Calculated properties

Crystal; Symmetry; Functional; Density [g/cm3]
La3YMn4Si4; P4mm; r2SCAN meta-GGA; 5.42